{"formula": "tetragonal Sc₅AgGa₄", "sg": "P4/mmm", "xc": "r2SCAN", "states at the Fermi level [per eV per atom]": 0.61}
{"formula": "C13H23N3O3", "sg": "P1", "xc": "r2SCAN+rVV10", "mean Bader charge (C) [e]": 0.46, "mean Bader charge (H) [e]": 0.07, "mean Bader charge (O) [e]": -1.26, "mean Bader charge (N) [e]": -1.30}
{"formula": "rhombohedral CaRuF₆", "sg": "R3̄", "xc": "r2SCAN", "hole mass (in the ab plane) [m_e]": 16, "hole mass (along c) [m_e]": 11}
{"formula": "tetragonal HgSe", "sg": "P4₂/mnm", "xc": "r2SCAN+rVV10", "interband ε2 (3 eV)": 6.8, "interband ε2 (5 eV)": 4.4}